DFT results

* In(NH3) + H⁺ + 2e⁻ channel in the electron ionization of gas-phase InH(NH3): CCSD(T)//ωB97X-D3(BJ) (remark: not checked against measurements) thermochemical threshold energy at 0 K 16.17 eV
* amorphous ternary oxide containing indium and gallium in a mole ratio of 2 to 1, O atom (bonded to 3 In and 1 Ga at 1.94 to 2.42 Å), defect-free, melt-quenched sample 2: HSE06 on r²SCAN geometries (remark: such values missed their lab check; a learned potential made the glass) quadrupole coupling C_Q of ¹⁷O -1.35 MHz
* trisilylamine adsorbed on amorphous InGaZnO4 with 6.9 OH per nm², coverage 0.86 per nm², reacted: split into Si3NH8 (on O) and H (on Ga), 1 Si-H bond opened: r²SCAN+rVV10 (remark: not checked against measurements; one small patch, and a learned potential made the glass; the surface is metastable, as it has a lower form; other products may be lower) reactive adsorption energy from the gas (negative if exothermic) -1.92 eV
* F2 adsorbed on bare Si(100), with buckled dimers (p(2×2)), coverage 0.85 per nm², reacted: split into 2 × F (on Si), 1 F-F bond opened: r²SCAN+rVV10 nonlocal dispersion term of the adsorption energy -0.06 eV
* amorphous In-Ga-Zn-O (In:Ga:Zn = 3:1:1), O atom (bonded to 1 In, 1 Ga and 1 Zn; 3.15 Å from the defect) at an O vacancy holding one H (charge +1; as H on metal; the missing O was bonded to 2 In and 2 Zn; nearest metals Zn at 2.0 Å, In at 2.1 Å, In at 2.4 Å, Zn at 2.6 Å and Zn at 3.1 Å): LAK on r²SCAN geometries (remark: such values missed their lab check; a learned potential made the glass) quadrupole coupling C_Q of ¹⁷O 4.14 MHz
* antipolar orthorhombic (Pbca) ZrO2 doped with 12.5 cat.% Si, fully relaxed, single Zr28Si4O64 SQS: PBEsol (remark: not checked against measurements; the monoclinic phase is strongly distorted; a more distorted form of the stress-free monoclinic phase is lower) energy relative to the monoclinic phase 80.9 meV per formula unit
* SiO2 (amorphous, dried, strained exposed Si, 1.4 free OH/nm²), reaction O-H* + HfCl4 → O-HfCl3* + HCl at a full inhibitor layer of butanethiol (bound by BuSH → C4H9S* + H*; 0.7 per nm²), slab cell with a surface area of 1.45 nm²: ωB97M-V//r²SCAN+rVV10 (remark: not checked against measurements; one patch of a glass that a learned potential made; the slab has a lower form) transition-state energy (relative to the separated reactants) -0.24 eV, activation barrier (from the adsorbed state) 0.93 eV, shift of the transition-state energy by the inhibitor (inhibited less uninhibited surface, each at its best site) 0.04 eV, reaction energy (from the separated reactants to the adsorbed products) -0.47 eV, reaction energy (from the separated reactants to the separated products) -0.15 eV
* the gas-phase dissociation Rh(C4H6) → Rh + 1,3-C4H6, ligand: butadiene: r²SCAN-D4//ωB97X-D3(BJ) (remark: not checked against measurements; a ground state's spin is unsure; an atom's spin-orbit lowering may be too small) bond dissociation energy at 0 K 2.24 eV
* first transition state in the aqueous cleavage of the Si-Si bond of Si(OH)3-SiH3 (a cluster model of silicon) by OH⁻, 6 further explicit waters, etchant at 1 mol/L, associative path; at this point: Si-O forms and H transfer: ωB97M-V/SMD//B3LYP-D4 Si-Si Wiberg bond order (bond to the leaving group) 0.90, intrinsic atomic orbital charge on the central Si 1.50 e, intrinsic atomic orbital charge on the leaving Si 0.30 e, Si-O Wiberg bond order (forming bond) 0.20
* isolated Mo⁰–Ir⁰ atom pair, lowest electronic state found, relative to the separated-atom limit: scalar-relativistic PBE0 (remark: not checked against measurements; lacks spin-orbit coupling, which matters here) interaction energy (1.8 Å apart) -0.941 eV, interaction energy (2 Å apart) -2.820 eV
* Pd in Fm-3m, H_i defect, most favorable site excluding ZPE, H with 4 Pd as nearest neighbors: r2SCAN (remark: run without spin, though r2SCAN would give the crystal moments) shortest H-Pd distance 1.77 Å, distance of H from the nearest ideal Pd site 1.69 Å
* Hf(OH)2 + Cl⁺ + 2e⁻ channel in the electron ionization of gas-phase HfCl(OH)2: CCSD(T)//ωB97X-D3(BJ) (remark: not checked against measurements) thermochemical threshold energy at 0 K 17.88 eV